Simulation summary

We ran r²SCAN+rVV10 on C16H17ClO4 (P-1) and found that its energy separation ΔE to the next valence band is 0.00 eV.
We ran r2SCAN on RhPb2 (I4/mcm) and found that its electronic density of states N(EF) with SO coupling is 0.49 per eV per atom.
When ScNiAl3 (Pnma) is calculated with r2SCAN, the ⟨ε2^inter⟩ (800–2500 nm) is 36.
We ran r2SCAN on Hf4Zn2Al5 (P2/m) and found that its CIE 1976 lightness is 79, its redness (a*) is 1, its CIELAB b* (+ yellow, − blue) is 3 and its metric chroma C*ab is 3.